DFT results

compound  symmetry  case  method  remark  result
monoclinic Pb4O2SBr2  C2/m  -  GGA-PBEsol  -  compression modulus 31 GPa
tetragonal Ga2NbTa2 (100) surface  P4/mbm  thickness t = 6.8 Å  DFT-LDA  doubtful: it includes the strain energy of another functional's geometry  E_surf 2.96 J m-2
tetragonal Pt11PdHf2Sc2  I4/mmm  -  MACE-MPA-0 (machine-learned potential)  -  transverse elastic wave velocity in the polycrystal 2.384 km/s; Debye temperature (elastic) 312.9 K
monoclinic LuYLa2O6  P21/c  Ti substitutional on Lu, 1/4 substitution  SevenNet-l3i5 (machine-learned potential)  -  substitutional energy 2.05 eV
Hf5Se4  I4/m  neutral Se vacancy, 27-atom cell  GGA-PBEsol  -  density of electronic states g(E) within roughly 0.4 eV on either side of the Fermi level 0.569 states/eV per atom
SrCaHgAs2  Cmc21  (100) surface, 8.7 Å film  r²SCAN  -  VBM depth below vacuum 4.06 eV
tetragonal Ir2BaBAs  I4mm  -  PET-OMAD-S (machine-learned potential)  -  lowest optical-branch frequency at the BZ center (negative for an imaginary mode) 78.01 1/cm
hexagonal SnPd2Ca  P63/mmc  Zn substitutional on Sn, 1/8 substitution  HSE  -  substitutional energy 0.63 eV